Crystal; Space group; System; Theory; Result
Co2FeGeO6; No. 146; -; r2SCAN+U and HSE06; static ε_r 13.2
Nd2Cu(SO4)2(TeO3)2; P-1; -; r²SCAN; "1D u_rms(Nd) at 0 K 0.033 angstrom; 1D u_rms(Cu) at 0 K 0.042 angstrom; 1D u_rms(Te) at 0 K 0.035 angstrom; 1D u_rms(S) at 0 K 0.043 angstrom; 1D u_rms(O) at 0 K 0.062 angstrom"
Ba2InOsO6; Fm-3m; -; HSE; "electronic dielectric constant 4.80; index of refraction 2.19; birefringence 0.000; sub-bandgap reflectance 0.139; high-frequency polarizability α_∞ 18.6 Å³ per formula unit"
C6H6BrCdNO3; No. 2; CB electrons; HSE06 + SOC; "Seebeck coefficient at 600 K and a carrier concentration of 1e+18 cm⁻³ -713 μV K⁻¹; Seebeck coefficient at 600 K and a carrier concentration of 1e+19 cm⁻³ -514 μV K⁻¹; Seebeck coefficient at 600 K and a carrier concentration of 1e+20 cm⁻³ -315 μV K⁻¹; Seebeck coefficient at 600 K and a carrier concentration of 1e+21 cm⁻³ -110 μV K⁻¹"